Computed values

1. Hf4CN3 (space group C2/m), neutral C vacancy, 48-atom cell: GGA-PBEsol density of states N(E) averaged over approximately EF ± 0.4 eV 0.277 states/eV per atom
2. In2AuCoSb2, film, in (11-20) orientation,, roughly 9 angstroms thick, using the ordered phase's crystallographic axes, outermost indium atoms replaced by tin: rev-vdW-DF2 work function φ 4.63 eV
3. Sr2Au3Bi (space group Fmmm): r²SCAN lattice constant a 8.231 Å, unit cell dimension b 9.706 Å, c-axis lattice parameter 16.70 Å
4. CdSnS2 (space group P63mc), (11-20) surface, 6.0 Å film: GGA-PBEsol ionization potential (IP) 5.14 eV